HSE predicts that Ta on the Y site (Ta$_\text{Y}$) in YB$_{4}$ (yttrium tetraboride) in P4/mbm (1 out of 8) has a substitutional energy of 3.89 eV.